Simulation summary

PBEsol at r2SCAN's lattice run on alpha-quartz SiO2 (P3221), Ge on Si's site next to N on O's site, charge 0, C1 symmetry, local vibrational mode: the only one, an asymmetric Si-N-Ge stretch, in a phonon gap (remark: its lab check passed, but had no case like this) finished: mode frequency (harmonic) = 955 cm^-1